DFT results

Formula	Symmetry	Method	Remark	Energy of formation [eV/atom]
CsNaLa₂O₄	P6̄m2, no. 187	r2SCAN meta-GGA	-	-2.86
Sr₃Ag₂Cu₂P₄	P3̄m1, no. 164	rMS-RPBEl	doubtful: it includes the strain energy of another functional's geometry	-0.55
CaRu₂Al₃	P4/mmm, no. 123	PET-OMAD-S (machine-learned potential)	-	-0.49
MgZn₃Te₄	P3m1, no. 156	r2SCAN meta-GGA	-	-0.67
MgRhCu₂	I4/mmm, no. 139	DFT (PBEsol)	-	-0.10
WAs₂	P6̄m2, no. 187	RPA@r²SCAN	-	-0.03
Na3Ca3AsSb2	P-62m	SCAN+rVV10	doubtful: the cell isn't fully relaxed	-0.92
Mg₂BC₂	I4/mmm, no. 139	optB88-vdW	-	0.15
Cu₃ScS₄	Cmmm, no. 65	HSE06 hybrid DFT	-	-0.66
YInSTe	R3m, no. 160	PET-MAD-S 1.6 (machine-learned potential)	-	-1.40
Pb5Sn3Se8	R-3m	DFT (PBEsol)	-	-0.50
Zr₆PtAg	Pm3̄, no. 200	DFT-LDA	-	-0.34
Cu₁₀CoNi	I4/mmm, no. 139	PET-OMat-S (machine-learned potential)	-	0.05
tetragonal SrCuO₂	-	DFT (PBEsol)	-	-1.81
Ru₂PtNi	Cmmm, no. 65	DFT-LDA	-	0.16
Li5NbO5	C2/m	rev-vdW-DF2	doubtful: it includes the strain energy of another functional's geometry	-2.46